Computed values

Compound & Symmetry & System & Functional & Remark & Result \\
\hline
(10$\bar{1}$0) CsVMo$_2$O$_8$ surface & P$\bar{3}$m1 & slab thickness = 4.9 Å & HSE06 & - & maximum spin magnetic moment on a single atom 0.376 μ_B \\
FeCo$_7$ & P$\bar{6}$m2 & - & r²SCAN & - & electronic density of states near the Fermi level (within about 0.4 eV) 0.798 states/eV per atom; electron spin polarization in an energy window around E$_F$ -68.28 %; maximum spin magnetic moment on a single atom 2.811 μ_B \\
CeCo2Ge2 & I4/mmm & (100) surface, 8.0 Å film & PBEsol & doubtful & net magnetic moment μ 0.0 Bohr magnetons per atom \\
B-Nb$_2$O$_5$ & - & La on the Nb site (La$_\text{Nb}$), substitution level 1/8 & LDA & - & net μ$_{spin}$ per cell 2 μ_B; maximum spin magnetic moment on a single atom 0.866 μ_B \\
(010) HfW$_2$TiO$_8$ surface & Imm2 & slab thickness = 10.2 Å & r²SCAN & - & specific surface energy 1.0 J/m2 \\
SiN & Pnnm & - & HSE06 & - & volume 12 Å^3/atom \\
(100) Cu$_2$AlBSe$_4$ surface & I$\bar{4}$ & slab thickness = 10.8 Å & PBEsol & - & valence band maximum below the vacuum level 5.5 eV \\
Lu$_3$NiGa$_2$In$_3$ & P$\bar{6}$2m & - & r²SCAN & - & electronic density of states near the Fermi level (within about 0.4 eV) 0.274 states/eV per atom \\